First-principles data

| compound | system | functional | remark | binding energy relative to an isolated NH radical (positive if bound) with the Fermi level at midgap of amorphous In₃GaZn₂O₈ [eV] |
|---|---|---|---|---|
| O vacancy with added NH near the interface of amorphous HfO₂ on amorphous In₃GaZn₂O₈ | within non-crystalline In₃GaZn₂O₈, 0.5 Å from interface no. 1 | r²SCAN | one site in one model; a lower structure may be missing; not checked against measurements | 4.09 |